First-principles data

[HSE06 on r2SCAN+rVV10 geometries] rock-salt AlN co-doped with 8.33 at.% Mg and 8.33 at.% Si (cation basis), zero external stress, random alloy modelled by one Al40Mg4Si4N48 SQS (remark: this method missed its lab check): computed band-gap energy (counting any defect levels) = 5.20 eV
[HSE06 on r2SCAN+rVV10 geometries] 180° ferroelectric domain wall parallel to (110) in the polar orthorhombic (Pca2_1) phase of HfO2, a twin that exchanges a and b, by the operation (b,a,-c) (remark: not checked against measurements): computed band-gap energy (of a single domain, on the supercell's k-mesh) = 6.13 eV, computed band-gap energy (with the walls, on the supercell's k-mesh) = 5.76 eV, valence-band offset relative to a single domain = 0.21 eV, change in conduction band minimum from the single-domain value = -0.16 eV
[DFT-PBEsol] rutile TiO2 with 1 Ga for Ti and 1 V for Ti in 8 formula units, lowest arrangement found, stress-free, space group P1 (remark: not checked against measurements): computed band-gap energy = 1.75 eV
[HSE06 on r2SCAN+rVV10 geometries] rock-salt GaN co-doped with 16.7 at.% Ca and 16.7 at.% Hf (cation basis), zero external stress, random alloy modelled by one Ga32Ca8Hf8N48 SQS (remark: this method missed its lab check): computed band-gap energy (counting any defect levels) = 2.66 eV
[HSE06 on r2SCAN+rVV10 geometries] TiO2 (anatase, 8 f.u. cell, 1 Sn in place of Ti), (001) epitaxial film at a biaxial misfit strain of +2%, P2 phase (remark: not checked against measurements): computed band-gap energy = 3.57 eV
[DFT-HSE06] polar orthorhombic (Pca21) HfO2 with Ba on 9.38% of the cation sites and compensating vacancies on 4.69% of the O sites, stress-free, one quasi-random Hf29Ba3O61 cell (remark: not checked against measurements; a more distorted form of the stress-free polar phase is lower): computed band-gap energy (counting any defect levels) = 5.12 eV
[HSE06 on r2SCAN+rVV10 geometries] polar orthorhombic (Pca21) Hf0.5Zr0.5O2 with Ba on 3.12% of the cation sites and compensating vacancies on 1.56% of the O sites, stress-free, one quasi-random Zr16Hf15BaO63 cell, lowest unconstrained path found for polarization reversal in 32 formula units: computed band-gap energy (at the transition state) = 5.47 eV
[HSE06 on r2SCAN+rVV10 geometries] Zr-substituted α-PbO2-type TiO2 (2 Zr_Ti per 8 f.u.), one quasi-random cell, stress-free, space group Pc (remark: not checked against measurements; the α-PbO2-type cell's phonons weren't tested): computed band-gap energy = 4.50 eV